DFT results

Si3Ge (P-4m2) with B on 0.521% of the Si sites (1.9×10²⁰ cm⁻³), ordered alloy, periodic array of neutral dopants, site beside 4 Si, at the undoped r2SCAN lattice, site symmetry -42m, no spin-orbit coupling by TASK on r2SCAN geometries (remark: not checked against measurements; another form is close in energy, and other methods may prefer it) → scattering potential of the dopant for valence band holes (product of cell volume and r.m.s. matrix element, wave vector change 0.40 Å⁻¹, 0.08 eV from the band edge) 100 eV Å³
CdTe (F-43m) with P replacing 6.25% of the Te atoms (9.0×10²⁰ cm⁻³), periodic array of neutral dopants, at the undoped r2SCAN+rVV10 lattice, no spin-orbit coupling by HSE06 on r2SCAN geometries (remark: not checked against measurements) → scattering potential of the dopant for valence band holes (product of cell volume and r.m.s. matrix element, wave vector change 0.68 Å⁻¹, 0.19 eV from the band edge) 60 eV Å³
CdTe (F-43m) with Cu replacing 3.12% of the Cd atoms (4.5×10²⁰ cm⁻³), periodic array of neutral dopants, at the undoped r2SCAN+rVV10 lattice, no spin-orbit coupling by r²SCAN (remark: not checked against measurements) → scattering potential of the dopant for valence band holes (product of cell volume and r.m.s. matrix element, wave vector change 0.48 Å⁻¹, 0.18 eV from the band edge) 120 eV Å³
Ge (Fd-3m) with Be on 3.12% of the Ge sites (1.4×10²¹ cm⁻³), periodic array of neutral dopants, at the undoped r2SCAN lattice, no spin-orbit coupling, conduction band edge taken at L by LAK on r2SCAN geometries (remark: not checked against measurements) → scattering potential of the dopant for valence band holes (product of cell volume and r.m.s. matrix element, wave vector change 0.78 Å⁻¹, 0.40 eV from the band edge) 91 eV Å³
Si3Ge (P-4m2) with Be on 2.08% of the Si sites (7.5×10²⁰ cm⁻³), ordered alloy, periodic array of neutral dopants, site beside 2 Si and 2 Ge, at the undoped r2SCAN lattice, site symmetry mm2, no spin-orbit coupling by TASK on r2SCAN geometries (remark: not checked against measurements; another form is close in energy, and other methods may prefer it) → scattering potential of the dopant for valence band holes (product of cell volume and r.m.s. matrix element, wave vector change 0.57 Å⁻¹, 0.32 eV from the band edge) 120 eV Å³
crystalline GaAs (F-43m) containing 6.25 Sn_As impurities per hundred As sites (1.4×10²¹ cm⁻³), periodic array of neutral dopants, at the undoped r2SCAN lattice, no spin-orbit coupling by HSE06 on r2SCAN geometries (remark: not checked against measurements) → scattering potential of the dopant for valence band holes (product of cell volume and r.m.s. matrix element, wave vector change 0.78 Å⁻¹, 0.29 eV from the band edge) 190 eV Å³
SiGe (F-43m) with Be replacing 3.12% of the Ge atoms (7.3×10²⁰ cm⁻³), ordered alloy, periodic array of neutral dopants, at the undoped r2SCAN lattice, no spin-orbit coupling by HSE06 on r2SCAN geometries (remark: not checked against measurements) → scattering potential of the dopant for valence band holes (product of cell volume and r.m.s. matrix element, wave vector change 0.57 Å⁻¹, 0.34 eV from the band edge) 86 eV Å³
CdTe (F-43m) with Li replacing 1.56% of the Cd atoms (2.3×10²⁰ cm⁻³), periodic array of neutral dopants, at the undoped r2SCAN+rVV10 lattice, no spin-orbit coupling by TASK on r2SCAN geometries (remark: not checked against measurements) → scattering potential of the dopant for valence band holes (product of cell volume and r.m.s. matrix element, wave vector change 0.42 Å⁻¹, 0.12 eV from the band edge) 27 eV Å³
crystalline GaP (F-43m) containing 6.25 C_P impurities per hundred P sites (1.5×10²¹ cm⁻³), periodic array of neutral dopants, at the undoped r2SCAN lattice, no spin-orbit coupling by r²SCAN (remark: not checked against measurements) → scattering potential of the dopant for valence band holes (product of cell volume and r.m.s. matrix element, wave vector change 0.81 Å⁻¹, 0.29 eV from the band edge) 10 eV Å³
crystalline BAs (F-43m) containing 3.12 Be_B impurities per hundred B sites (1.1×10²¹ cm⁻³), periodic array of neutral dopants, at the undoped r2SCAN lattice, no spin-orbit coupling by LAK on r2SCAN geometries (remark: not checked against measurements) → scattering potential of the dopant for valence band holes (product of cell volume and r.m.s. matrix element, wave vector change 0.66 Å⁻¹, 0.48 eV from the band edge) 60 eV Å³
Fd-3m diamond doped to a level of 5.5×10²¹/cm³ by replacing 3.12% of its C with Al, periodic array of neutral dopants, at the undoped r2SCAN lattice, no spin-orbit coupling by TASK on r2SCAN geometries (remark: not checked against measurements) → scattering potential of the dopant for valence band holes (product of cell volume and r.m.s. matrix element, wave vector change 1.25 Å⁻¹, 0.82 eV from the band edge) 120 eV Å³
InSb (F-43m) with Cd replacing 3.12% of the In atoms (4.5×10²⁰ cm⁻³), periodic array of neutral dopants, at the undoped r2SCAN+rVV10 lattice, no spin-orbit coupling by LAK on r2SCAN geometries (remark: not checked against measurements) → scattering potential of the dopant for valence band holes (product of cell volume and r.m.s. matrix element, wave vector change 0.48 Å⁻¹, 0.25 eV from the band edge) 54 eV Å³